Calculated properties

At the transition-state theory on ωB97M-V//r2SCAN+rVV10 with a CCSD(T) cluster correction level, the reaction O-H* + O-SnCl3* → (O)2SnCl2* + HCl (later ligand exchange; following O-H* + SnCl4 → O-SnCl3* + HCl; the grafted Sn is bonded to one O and one OH of the surface) on a-SiO₂ surface, OH coverage 4.1 nm⁻² (1.45 nm² cell) (remark: r2SCAN+rVV10 missed its lab check on barriers; one patch of a glass that a learned potential made) shows a log10 of the rate constant of crossing the barrier in s⁻¹ (100 °C) of -0.2, a log10 of the rate constant of crossing the barrier in s⁻¹ (200 °C) of 2.4, a log10 of the rate constant of crossing the barrier in s⁻¹ (300 °C) of 4.1 and a log10 of the rate constant of crossing the barrier in s⁻¹ (400 °C) of 5.3.